According to PBEsol on HSE06 geometries, the Na_{Al} defect in w-aluminum nitride (charge -1, spin 1/2, about Cs symmetry) has a net unpaired spin on all aluminum atoms combined of 0.02 electrons, a net unpaired spin on all nitrogen atoms combined of 0.96 electrons and a net unpaired spin on all sodium atoms combined of 0.03 electrons. According to r2SCAN on HSE06 geometries, the F_{O}-Hf_{Al} complex in theta-aluminium oxide (charge -1, spin 1/2, on the O site with 3 Al at a mean 1.83 Å and the Al site with 6 O at a mean 1.93 Å, about C1 symmetry) has a net unpaired spin on all aluminum atoms combined of 0.29 electrons, a net unpaired spin on all fluorine atoms combined of 0.05 electrons, a net unpaired spin on all hafnium atoms combined of 0.43 electrons and a net unpaired spin on all oxygen atoms combined of 0.23 electrons.